According to DFT-PBEsol, Al_Ge in cadmium germanium diphosphide (space group R3m) (1 of 7 replaced) has a substitution energy of -1.05 eV.
According to DFT-PBEsol, W_Mo in C15 ZrMo₂ (space group Fd3̄m) (1 of 16 replaced) has a substitution energy of 0.01 eV.
According to DFT-PBE, Pb_In (next to 6 In and 6 Ti) in ZrTiInN (space group P6̄m2) (1 of 8 replaced) has a substitution energy of 0.57 eV.
At the PET-OMat-S (machine-learned potential) level, Zn_In in Sc₂InN₃ (space group P3̄m1) (+3% equibiaxial strain in (0001) ∥ cubic {111}, replacing 1 in every 4) shows a substitution energy of 0.69 eV.
According to DFT (r2SCAN), O_P (site 3 of 3) in TaNb₃P₄ (space group C2) (1 of 16 replaced) has a substitution energy of -0.33 eV.
At the revPBE level, Sn substituting for As in zinc-blende AlAs (space group F-43m) (1 in 16) (remark: doubtful: it includes the strain energy of another functional's geometry) shows a substitution energy of 2.40 eV.
According to SevenNet-0 (machine-learned potential), Hg substituting for Ga in GaAlP2 (space group P-4m2) (1 in 8) has a substitution energy of 1.35 eV.
According to PET-OMat-S (machine-learned potential), Sb_Sn in cubic barium tin oxide (space group Pm3̄m) (1 of 7 replaced) has a substitution energy of 0.56 eV.